DFT results

EuSiZn (Immm), +1.6% equibiaxial strain in (100); GGA-PBEsol; longest distance from Eu to its first shell of neighbours 3.230 Å